crystal	space group	system	method	remark	net magnetization [μB per atom]
Co2O3 (cobaltic oxide)	Ia-3	on the lattice of Mn2O3	GGA-PBEsol	-	0.6
RhCuCo4Ti2	P4/mmm	at 2.5 GPa	GGA-PBEsol	-	0.1
MnAuCsTe2	Cmme	spins parallel	DFT-LDA	-	1.0
Ag4Co	Ibam	-0.75% uniaxial strain along [100]	GGA-PBEsol	-	0.3
Mn3P	I-4	-	BEEF-vdW	doubtful	0.2
FeCo2Nb	P4/mmm	-	WC	not the ground state	1.3
MnMg6As2	P-62m	+1.5% uniaxial strain along [0001], other dimensions held	TM	-	0.4
Mo3VS8	P-6m2	at 1.5 GPa	DFT-LDA	-	0.0
MnLiKO2	C2/m	spins alternating (010) planes	PBEsol+SOC	-	0.0
PtNi4	I4/mmm	spins alternating (100) planes	GGA-PBEsol	doubtful: a label or description may not fit the structure that was computed	0.0
RuTlCsF6	F-43m	-	SOGGA11	-	0.2
MnRb2I6	Fm-3m	on the lattice of K2MnI6	GGA-PBEsol	-	0.3